- tetragonal TiRh2Li (space group P4/mmm, #123): MS-PBEl electronic density of states near the Fermi level (within about 0.2 eV) 0.401 states/eV per atom, Fermi velocity averaged over the Fermi surface 5.916 10⁵ m/s
- SrPdAuAg (space group I-4m2), on the lattice of CaPdAuAg: WC electronic density of states near the Fermi level (within about 0.2 eV) 0.241 states/eV per atom, Fermi velocity averaged over the Fermi surface 8.567 10⁵ m/s
- tetragonal CsCd4Bi3 (space group P4/mmm, #123): PBEsol electronic density of states near the Fermi level (within about 0.2 eV) 0.207 states/eV per atom
- tetragonal Zr4AuAg (space group P4/mmm, #123): optB86b-vdW electronic density of states near the Fermi level (within about 0.2 eV) 0.614 states/eV per atom
- orthorhombic ordered Sr0.5Ca0.5Cd (space group Amm2, #38): PBEsol electronic density of states near the Fermi level (within about 0.2 eV) 0.914 states/eV per atom, Fermi velocity averaged over the Fermi surface 3.907 10⁵ m/s, arithmetic mean of the Voigt and Reuss shear moduli 11.68 GPa, E_Hill 30.80 GPa, direction-averaged Drude plasma frequency 4.093 eV, orientation-averaged ρλ product 14.92 10⁻¹⁶ Ω m²
- Si4GeSn3 (space group R3m), +2% biaxial strain in the (0001) plane: r2SCAN electronic density of states near the Fermi level (within about 0.2 eV) 0.119 states/eV per atom, average in-plane stress (tensile positive) 2.330 GPa
- PrScSi (space group I4/mmm): PBEsol+U electronic density of states near the Fermi level (within about 0.2 eV) 0.939 states/eV per atom, spin polarization near the Fermi level 23.13 %, maximum site-projected spin moment 2.187 μB
- tetragonal Hf4FeNi (space group P4/mmm, #123): PBEsol electronic density of states near the Fermi level (within about 0.2 eV) 1.067 states/eV per atom, arithmetic mean of the Voigt and Reuss shear moduli 56.43 GPa, E_Hill 150.0 GPa, C11 250.6 GPa, C12 89.80 GPa, C13 112.4 GPa
- rhombohedral ordered Sr0.5Ca0.5Br (space group R-3m, #166): PBEsol electronic density of states near the Fermi level (within about 0.2 eV) 0.597 states/eV per atom, Fermi velocity averaged over the Fermi surface 3.300 10⁵ m/s, arithmetic mean of the Voigt and Reuss shear moduli 5.21 GPa, E_Hill 13.91 GPa, C11 20.62 GPa, C12 7.73 GPa
- rhombohedral Ba2AuCu (space group R3m, #160): r2SCAN electronic density of states near the Fermi level (within about 0.2 eV) 0.644 states/eV per atom, Fermi velocity averaged over the Fermi surface 3.573 10⁵ m/s
- Ti2Rh2Co3Ni (space group Fmmm), +2.4% uniaxial strain along [001], other dimensions held: rev-vdW-DF2 electronic density of states near the Fermi level (within about 0.2 eV) 1.198 states/eV per atom
- CdI2-type TiTe2, cell parameters taken from TaTe2: LDA electronic density of states near the Fermi level (within about 0.2 eV) 0.512 states/eV per atom, Fermi velocity averaged over the Fermi surface 4.685 10⁵ m/s